Computed values

| compound | symmetry | method | K0 [GPa] |
|---|---|---|---|
| Ti3Fe6In2Ga | Immm | DFT (PBEsol) | 193 |
| AgHfSc₄ | P4/mmm, tetragonal | DFT (PBEsol) | 70 |
| Cl₆IrLiRb₂ | I4/m, tetragonal | DFT (PBEsol) | 27 |
| Cs₂N₂Te | R3̄m, rhombohedral | BEEF-vdW | 11 |
| Ba₂Cl₂O₂Zn | C2/m, monoclinic | HISS+SOC | 40 |
| Hf₂PtS₈Zr | C2/m, monoclinic | MACE-MPA-0 (machine-learned potential) | 43 |
| GaHfV | P4/nmm, tetragonal | PET-OMat-S (machine-learned potential) | 136 |
| Na2Se5 | C2/m | DFT (PBEsol) | 29 |
| TlHgInCl6 | P312 | PET-MAD-S 1.6 (machine-learned potential) | 17 |
| ordered LuSBr₀.₅I₀.₅ | Pmm2, orthorhombic | HSE06+D3(BJ) | 28 |
| HgCd3Se2Te2 | Cmm2 | DFT (PBEsol) | 45 |
| Ga₂MgSr | R3m, rhombohedral | DFT (PBEsol) | 36 |